Simulation summary

tetragonal La3Mn2O7 (I4/mmm) / DFT (PBEsol) (remark: doubtful) / bulk modulus: 166 GPa